DFT results

Crystal	Symmetry	System	Theory	Remark	Result
underdense amorphous InGaZnO4 of density 4.75 g/cm³	-	Ga atom (neighbours O at 1.84, 1.87 and 1.87 Å; H at 1.62 Å; nearest metal Zn at 3.16 Å; 1.62 Å from the defect) at an O vacancy holding two H (charge 0; as two H on metals; the missing O was bonded to 2 In, 1 Ga and 1 Zn; nearest metals In at 2.0 Å, Ga at 2.3 Å, In at 2.5 Å, Zn at 2.5 Å and Zn at 3.4 Å)	LAK ΔSCF on r2SCAN geometries	not checked against measurements; a learned potential made the glass	ΔBE(Ga 2p) relative to the Ga mean in the defect-free film 0.11 eV
dehydrated amorphous SiO2 surface exposing strained silicon atoms and bearing 1.4 free OH groups per square nanometer	-	Cl atom (in Cl3Hf; bonded to Hf; one of 3 alike) of the adsorbed product of the step O-H* + HfCl4 → O-HfCl3* + HCl, coverage 0.69 × 10¹⁴ cm⁻²	HSE06 ΔSCF on r2SCAN+rVV10 geometries	not checked against measurements; one small patch, and a learned potential made the glass; the surface is metastable, as it has a lower form; the product may have lower forms	Cl 2p3/2 core-level shift (CLS) from the line of Cl bound to Hf in gas-phase HfCl4 -0.76 eV
monoclinic HfO2	#14	fluorine-aluminum pair (F_{i}–Al_{Hf}), charge -1, spin 1/2, about C1 symmetry, nucleus: Al with 5 O at 1.83 to 2.13 Å, part of the defect, 3.58 Å from the atom with the most spin	r2SCAN on HSE06 geometries	this charge is never the stable one	²⁷Al CQ 6.74 MHz; site spin magnetisation (Voronoi-cell integration) 0.000 electrons
CCHO(ads) on Ru(10-11)	-	-	r2SCAN+rVV10//rev-vdW-DF2	the same calculation in rev-vdW-DF2 missed its lab check	formation energy referenced to gas-phase CH4, H2O and H2 1.85 eV